{"compound": "Hg7Sb2OF14", "space_group": "P1, #1", "system": "spin-paired calculation", "method": "r2SCAN", "heat of formation [eV per atom]": -1.8}
{"compound": "Ca2GaAlSi2", "space_group": "P3m1, #156", "method": "r2SCAN+rVV10", "heat of formation [eV per atom]": -0.5}
{"compound": "YbPdTl", "space_group": "P-62m", "method": "r2SCAN", "heat of formation [eV per atom]": -0.7}
{"compound": "Cu3Ga5", "space_group": "I4/mcm", "method": "r2SCAN", "heat of formation [eV per atom]": 0.1}
{"compound": "Zr2Cu2Zn", "space_group": "P4/mbm", "method": "PBEsol", "heat of formation [eV per atom]": -0.2}
{"compound": "AgIn2S3Cl", "space_group": "Imm2, #44", "method": "r2SCAN", "heat of formation [eV per atom]": -0.8}
{"compound": "Li4Cu2SbAs", "space_group": "P-4m2, #115", "method": "r2SCAN", "heat of formation [eV per atom]": -0.5}
{"compound": "Sr3Ga2Se6", "space_group": "C2/c, #15", "method": "r2SCAN+rVV10", "heat of formation [eV per atom]": -1.6}
{"compound": "NaC8", "space_group": "P6/mmm, #191", "method": "r2SCAN", "heat of formation [eV per atom]": 0.0}
{"compound": "ScTiN2", "space_group": "I41/amd", "method": "PBEsol", "heat of formation [eV per atom]": -2.0}
{"compound": "NaHgBi", "space_group": "P6_3mc, #186", "method": "r2SCAN", "heat of formation [eV per atom]": -0.3}
{"compound": "Pb2SnF6", "space_group": "Pmc2_1, #26", "method": "r2SCAN+rVV10", "heat of formation [eV per atom]": -2.5}
{"compound": "La5Mg", "space_group": "C2/m, #12", "method": "r2SCAN", "heat of formation [eV per atom]": 0.0}
{"compound": "Cs2TeI2Cl4", "space_group": "C2/m, #12", "method": "r2SCAN+rVV10", "heat of formation [eV per atom]": -1.3}
{"compound": "LiHCl2", "space_group": "Pnnm, #58", "method": "r2SCAN", "heat of formation [eV per atom]": -1.3}
{"compound": "YCdPb", "space_group": "I4/mmm", "method": "r2SCAN", "heat of formation [eV per atom]": -0.5}
{"compound": "La3Ge2Br2Cl", "space_group": "C2/m, #12", "system": "spin-paired calculation", "method": "r2SCAN+rVV10", "heat of formation [eV per atom]": -1.7}
{"compound": "B2 ScMg", "space_group": "Pm-3m", "method": "PBEsol", "heat of formation [eV per atom]": 0.0}
{"compound": "LiSnCl3", "space_group": "R-3", "method": "PBE", "heat of formation [eV per atom]": -1.3}
{"compound": "RbNa8Ga3P6", "space_group": "Pnma, #62", "method": "r2SCAN", "heat of formation [eV per atom]": -0.6}
{"compound": "zirconium monochloride (ZrCl)", "space_group": "R-3m, #166", "method": "r2SCAN+rVV10", "heat of formation [eV per atom]": -1.6, "experiment": "formation enthalpy = -63 kcal/mol (single crystal, 298.15 K)"}
{"compound": "Ti3InC2", "space_group": "R3m, #160", "method": "PBEsol", "heat of formation [eV per atom]": -0.8}
{"compound": "NH4In2I3", "space_group": "Cmm2, #35", "method": "rev-vdW-DF2", "heat of formation [eV per atom]": -0.4}
{"compound": "PtGeS", "space_group": "P213", "method": "r2SCAN", "heat of formation [eV per atom]": -0.7}
{"compound": "In4AlF7", "space_group": "I-4", "method": "optB86b-vdW", "heat of formation [eV per atom]": -2.3}
{"compound": "C15 ScAl2", "method": "r2SCAN", "heat of formation [eV per atom]": -0.5, "experiment": "formation enthalpy = -141.6 kJ/mol, or -0.4892 eV/atom (reaction calorimetry)"}
{"compound": "NaHoTi2O6", "space_group": "Pm, #6", "method": "r2SCAN", "heat of formation [eV per atom]": -3.3}
{"compound": "WRuP", "space_group": "Pnma", "method": "r2SCAN", "heat of formation [eV per atom]": -0.4}
{"compound": "Sc2AlO3(BO3)", "space_group": "C2/m, #12", "method": "r2SCAN", "heat of formation [eV per atom]": -3.4}
{"compound": "SrInN", "space_group": "P4/nmm", "method": "r2SCAN+rVV10", "heat of formation [eV per atom]": -0.7}
{"compound": "Zn2VO3(IO4)", "space_group": "Pc, #7", "method": "r2SCAN", "heat of formation [eV per atom]": -1.5}
{"compound": "NaCd2AlO4", "space_group": "I-42m, #121", "method": "r2SCAN", "heat of formation [eV per atom]": -2.0}